Simulation summary

tetragonal Ti2CoCu (P4/mmm) | PBEsol | a 4.245 Å | lattice parameter c 2.936 Å | ρ 6.848 g/cc | average nearest-neighbor distance 2.581 Å